initially adsorbate-free β-Ga2O3(010) surface in a rearranged configuration, with O atoms replaced at an areal density of 2.9 nm⁻², each by 2 Br, reaction O(surface) + Br2(g) → 2 Br(surface) + 1/2 O2(g), 1.37 nm² surface cell
functional: rev-vdW-DF2//r2SCAN+rVV10
remark: not checked against measurements; a rebuilt layer, which a real surface needn't reach
mean reaction energy (from zero up to this coverage): -0.87 eV

O/Al(111) with 1.2 O atoms nm⁻² adsorbed on the originally clean surface, reaction 1/2 O2(g) → O(surface), 0.83 nm² surface cell
functional: r2SCAN+rVV10
remark: this method missed its lab check
mean reaction energy (from zero up to this coverage): -4.57 eV